DFT results

Sn17Ti5Bi2O48 in P1 / r2SCANh / volume: 11.9 Å3/atom
AuFe5Mn2N7 in R3m / r2SCAN (remark: the magnetic order is undecided) / largest local moment: 3.16 Bohr magnetons / saturation magnetization: 0.70 T / absolute value of the spin polarization at EF: 12 % / FM stabilisation energy against the most favourable competing order: -0.6 meV per magnetic atom
YNi3Al4O12 in Im-3, neutral O vacancy / r2SCAN / vacancy-induced change in total magnetic moment: 0.00 Bohr magnetons
AcRhGe3 in Pm-3n, (110) surface / r2SCAN / specific surface energy: 0.75 J/m²
ZnN2O6 in I-42d / r2SCAN+U+rVV10 / volume: 13.8 Å3/atom
AgMg3Ca2As4 in P-3m1, neutral vacancy on the Ca sublattice (VCa) / r2SCAN / vacancy-induced change in total magnetic moment: 0.00 Bohr magnetons
Fe3Al2Si4 in Cmcm, (010) surface, no spin / r2SCAN / specific surface energy: 1.95 J/m²
wolframite-type NbScO4 / HSE06 / formation enthalpy: -3.22 eV per atom